h-boron nitride [P6₃/mmc], (O_N–V_B) defect complex, at the measured lattice, charge 0, spin 1, about C2v symmetry, nucleus: O with 2 B at 1.38 Å, part of the defect, 2.76 Å from the atom with the most spin | HSE06 | ¹⁷O A-tensor eigenvalue of smallest magnitude: -15.1 MHz | ¹⁷O A-tensor eigenvalue of intermediate magnitude: -15.3 MHz | oxygen-17 hyperfine interaction tensor eigenvalue farthest from zero: -25.2 MHz | core correction A_1c to the ¹⁷O Fermi-contact hyperfine coupling: 2.41 MHz
isolated Pt adatom on strained Cu(111) (in-plane ε_xx = ε_yy = −1.5%) | r²SCAN+rVV10 | nearest-neighbor Cu distance at the lowest-energy site: 2.40 Å | height h at the preferred adsorption site, above the top atom of the clean surface: 1.86 Å | Bader charge at the most stable site: -0.47 e | magnitude of the adatom's Hirshfeld magnetic moment (spin only) at the lowest-energy site: 0.00 μB
the reaction Ir(EtCp)(cod)* → Ir(cyclo[C(CHCH3)CHCHCHCH])(cod)* + H* on Ir(211) precovered with 7.7 O per nm², 1.82 nm² cell, cod: 1,5-cyclooctadiene | rev-vdW-DF2 (remark: this method missed its lab check on clean surfaces' barriers; the clean surface was searched harder than the layer; it binds differently on the clean surface) | TS energy shift, covered minus clean surface, gas-referenced: 2.56 eV
unpassivated W(110) surface, reaction TiCl2* → TiCl* + Cl* (further dissociation; following TiCl4 → TiCl3* + Cl* and then TiCl3* → TiCl2* + Cl*; the grafted Ti is bonded to four W of the surface), 1.13 nm² cell | r²SCAN+rVV10 | TS bond length of the Ti–Cl bond that is cleaved: 3.39 Å | lower bound on the TS imaginary frequency: 82 cm-1
rock-salt magnesium monoxide, (Al_Mg–F_O) defect complex, charge 0, atom: O with 1 Al at 1.92 Å and 5 Mg at 2.14 to 2.24 Å, 1.9 Å from the defect | PBEsol ΔSCF on r²SCAN geometries (remark: such values missed their lab check) | ΔE_B(O 1s) relative to the perfect crystal: 0.43 eV
α-Al2O3 [R-3c], La on Al's site next to Y on Al's site, charge 0, atom: O with 2 Al at 1.80 to 1.92 Å, 1 La at 2.15 Å and 1 Y at 2.22 Å, 2.1 Å from the defect | PBEsol ΔSCF on r²SCAN geometries (remark: such values missed their lab check) | ΔE_B(O 1s) relative to the perfect crystal: -0.89 eV
bare β-Si3N4(0001), band of the Si-N stretch of N bonded to two C and Si (mixed with the symmetric N-C stretch of CH3 bonded to N; one mode per cell) at the reacting site after the step SiMe3(NMe2) → SiMe3* + NMe2*, 1.5 nm² cell | rev-vdW-DF2 (remark: not checked against measurements; the product may have lower forms) | I_IR per cell (E ⊥ surface): 3.2 km/mol
wurtzite GaN [P63mc], B on Ga's site next to Fe on Ga's site, net spin 5 μB at charge 0 and 4 μB at charge -1 | HISS (remark: such values missed their lab check) | photon energy of vertical emission on electron capture at charge 0, if radiative: 0.82 eV | vertical optical ionization energy, electron to the conduction band, initial charge state -1: 2.08 eV | vertical transition energy for radiative hole capture, initial charge state -1: 1.98 eV | optical ionization energy (vertical) for hole detrapping from charge 0: 3.23 eV
added helium atom in amorphous Ti₃₇Al₂₇C₃₆, in one cell, at the highest saddle of the easiest endless path, with nearby atoms Ti 1.80, Al 2.16, Al 2.36 Å away, without zero-point energy | RPBE on rescaled r²SCAN geometries (remark: not checked against measurements; for H in metallic glasses such barriers are mostly above the measured ones; a learned potential made the glass) | solution energy plus diffusion barrier per atom, from He gas: 2.98 eV | diffusion energy barrier: 1.26 eV
reaction of adsorbed Al(C₂H₅) with adsorbed H to form adsorbed Al and adsorbed C₂H₆ on Al-terminated NiAl(100) | harmonic transition-state theory on RPBE//rev-vdW-DF2 | log10(k_f/s⁻¹) at 200 °C, per site at unit coverages: -7.0 | log10(k_f/s⁻¹) at 300 °C, per site at unit coverages: -3.5 | log10(k_f/s⁻¹) at 400 °C, per site at unit coverages: -1.1 | log10 of the site-normalized backward rate constant in s⁻¹ at unit coverages, 300 °C: -0.9
Ga replacing Si near the interface of Si₃N₄ on the polar GaN surfaces, 2.6 Å into the amorphous Si3N4 from interface 1, the Ga face, (0001), of GaN against Si3N4, at a site bonded to 4 N | HSE06 (remark: one site in one model; the glass itself may hold the carrier; the defect moves or rebonds away from this site; this method missed its lab check) | ε_vert(0→-1) − E_VBM(GaN): 1.76 eV | E_rel (q: 0 → -1, after the vertical transition): 0.94 eV | ΔQ = (Σ m_i ΔR_i²)^½ between charge states 0 and -1: 2.1 amu^½ Å
hydroxylated anatase TiO2(001), with 4.7 terminal OH per nm², reaction O-H* + O-TiBr3* → (O)2TiBr2* + HBr (later ligand exchange; following O-H* + TiBr4 → O-TiBr3* + HBr; the grafted Ti is bonded to one O and one OH of the surface), 1.28 nm² cell | RPBE//r²SCAN+rVV10 (remark: not checked against measurements) | net reaction energy to the desorbed, separated products: -0.16 eV | reaction energy, final state = products on the surface before desorption: -0.03 eV | energy required to desorb the gaseous product: -0.13 eV
amorphous indium gallium oxide with an atomic In:Ga ratio of 2:1, O atom (bonded to 3 In and 1 Ga at 1.92 to 2.42 Å), defect-free, quenched sample 7 | r²SCAN with semicore states (remark: such values missed their lab check; a learned potential made the glass; the sign means little, as η is near 1) | C_Q (e²qQ/h) of ¹⁷O: 2.05 MHz
4H-carborundum [P6₃mc], (C_Si–F_C) defect complex, on the hexagonal site of Si and the quasi-cubic site of C, net spin 1 μB at charge 0 and 0 μB at charge -1 | DD-r²SCAN + one-dimensional multiphonon theory with HSE06 coupling (remark: from an extrapolated curve; other routes probably dominate; such values missed their lab check badly, and real capture can be far faster) | direct NMP hole capture cross section, 300 K, charge state -1: 5.5e-24 cm²
V_O+H complex in a-InGeO with In:Ge = 5:1, mean over 3 sites with 2 In + 1 Ge around the site | HSE06 (remark: a learned potential made the glass; not checked against measurements; leaves out levels buried in the valence band; some of its traps are shallow in r2SCAN, and may ionise in a larger cell) | filled Kohn-Sham defect level relative to the conduction band minimum, charge -1: -0.99 eV
gas-phase dissociative ionization e⁻ + GeEt2Cl2 → GeEtCl2⁺ + C2H5 + 2 e⁻ | CCSD(T)//ωB97X-D3(BJ) (remark: not checked against measurements) | thermodynamic threshold energy at 0 K: 10.84 eV
bimolecular gas-phase abstraction step NH₂ + Ta(CH₃O)₅ → NH₃ + Ta(CH₃O)₄(HCHO) | ωB97M-V//ωB97X-D3(BJ) (remark: this method missed its lab check on activation energies) | ΔH‡(298 K) relative to separated reactants on the doublet surface: -28.7 kJ mol⁻¹
silicon-doped AlP (F-43m) with a dopant concentration of 7.6×10²⁰ atoms/cm³ (3.12% of the aluminum replaced), periodic array of neutral dopants, at the undoped r2SCAN lattice, no spin-orbit coupling | r2SCAN (remark: not checked against measurements) | Fermi energy E_F above the conduction-band minimum (CBM): 0.324 eV
clean TiN(100), N atom (bonded to 2 C and Zr, and to Ti of the surface; N-C 1.46 Å, N-Zr 2.20 Å, N-surface Ti 2.27 Å) of intact adsorbed ZrCp(NMe2)3, coverage 0.86 per nm² | RPBE ΔSCF on r²SCAN+rVV10 geometries (remark: not checked against measurements) | core-level N 1s binding-energy shift (relative to N bonded to 2 C and Zr in gaseous ZrCp(NMe2)3, a mean over 3 such atoms, after adding the adsorbate-free surface's work function): -0.87 eV
gaseous ScEt2(OH)⁻, doublet, rearranged, anion of: diethyl(hydroxo)scandium | ωB97X-D3(BJ) | shortest scandium–carbon distance: 2.252 Å | scandium–oxygen distance: 1.923 Å
amorphous gallium zinc oxide with an atomic Ga:Zn ratio of 1:1, O atom (bonded to 3 Ga; 2.22 Å from the defect) at an O vacancy (charge 0; the missing O was bonded to 2 Ga and 1 Zn; nearest metals Ga at 1.4 Å, Zn at 1.9 Å, Ga at 2.0 Å, Ga at 3.3 Å and Ga at 3.4 Å) | r2SCAN (remark: not checked against measurements; a learned potential made the glass; with the core hole its sign may differ) | initial-state oxygen 1s core-electron binding energy minus its mean value in the film without defects: 0.64 eV | initial-state O 1s core-level binding energy shift relative to the same atom in the defect-free structure: 0.36 eV
bixbyite diindium trioxide, C_O defect, net spin 1 μB at charge +5 and 0 μB at charge +4, in a metastable form at charge +4 | DD-r²SCAN (remark: it has rearranged away from the named sites; one charge is never the lowest (negative U); the same atoms are lower as another defect; an unsure charge correction; the host also self-traps holes; such values missed their lab check) | vertical transition energy for radiative hole capture, initial charge state +4: 1.13 eV
YF3(010) with one added YF3 unit, reaction Y* + 3 F* + Al(CH3)3(g) → YF2(CH3)(g) + AlF(CH3)2(g) at the added Y atom (originally bonded to 6 F), 1.66 nm² cell | ωB97M-V//r²SCAN+rVV10 (remark: r2SCAN+rVV10 missed its lab check on which materials etch) | energy of the overall reaction per atom removed: 3.99 eV
clean, 2×1-reconstructed (001) face of germanium, band of the symmetric B-H stretch of BH2 bonded to two Ge (one mode per cell) at the reacting site after the step BH3(g) → BH2* + H* (at the two atoms of one dimer (bare Ge and bare Ge)), 2.6 nm² cell | r²SCAN+rVV10 (remark: not checked against measurements; other bonds also changed, which the equation doesn't show; the product may have lower forms) | I_IR per cell (E ⊥ surface): 17 km/mol